Calculated properties

| crystal | case | method | remark | result |
|---|---|---|---|---|
| bare W(110) surface | full inhibitor layer of 1,2-ethanedithiol (bound by ethanedithiol → C2H5S2* + ½ H2), 1.48 nm² cell, 3.4 molecules per nm² | rev-vdW-DF2//r²SCAN+rVV10 | r2SCAN+rVV10 missed its lab check on layers' densities and losses; a denser layer of further products may form | mean reaction energy per molecule -3.15 eV |
| amorphous HfO<sub>2</sub> film surface with an areal OH density of 6.7/nm² | reaction O-H* + GaCl3 → O-GaCl2* + HCl, 1.19 nm² cell | rev-vdW-DF2//r²SCAN+rVV10 | r2SCAN+rVV10 missed its lab check on barriers; a lower path may exist; one patch of a glass that a learned potential made; the products lie above the transition state; the saddle covers only an earlier part of the step | transition-state energy (relative to the separated reactants) -0.91 eV |
| TiN (100), bare | reaction Mo(CO)6 → Mo(CO)5* + CO* at a full inhibitor layer of pyrrole (bound by pyrrole → C4H4N* + ½ H2; 3.9 per nm²), 1.78 nm² cell | r²SCAN+rVV10 | not checked against measurements; the inhibitors move aside, over an unknown barrier | reaction energy (from the separated reactants to the adsorbed products) 0.23 eV |
| bare Cu(111) surface | reaction Ru(tmm)(CO)3 → Ru(tmm)(CO)2* + CO* (Ru(tmm)(CO)3 = tricarbonyl(trimethylenemethane)ruthenium) at a full inhibitor layer of HCOOH (bound by HCOOH → CHO2* + ½ H2; 6.7 per nm²), 1.48 nm² cell | rev-vdW-DF2//r²SCAN+rVV10 | not checked against measurements; the inhibitors move aside, over an unknown barrier | reaction energy (from the separated reactants to the adsorbed products) 0.96 eV |
| amorphous SiO<sub>2</sub> film surface with an areal OH density of 4.1/nm² | reaction O-[C5H10F3Si]* + MoCl5 → O-MoCl4* + [C5H10F3Si]Cl at a full inhibitor layer of (dimethylamino)dimethyl(3,3,3-trifluoropropyl)silane (bound by SiMe2(C2H4CF3)(NMe2) + H* → SiC5H10F3* + C2H7N; 2.1 per nm²), 1.45 nm² cell | rev-vdW-DF2//r²SCAN+rVV10 | not checked against measurements; one patch of a glass that a learned potential made; the slab has a lower form | transition-state energy (relative to the separated reactants) 1.72 eV; activation barrier (from the adsorbed state) 2.23 eV; reaction energy (from the separated reactants to the adsorbed products) 0.41 eV; reaction energy (from the separated reactants to the separated products) 0.37 eV |
| bare Ru(0001) | tetrakis(dimethylamido)hafnium adsorbed on a full inhibitor layer of phenol (bound by phenol → C6H5O* + ½ H2; 2.5 per nm²), less one molecule per cell,, 1.57 nm² cell | r²SCAN+rVV10 | not checked against measurements | molecular adsorption energy (negative if bound) -1.14 eV |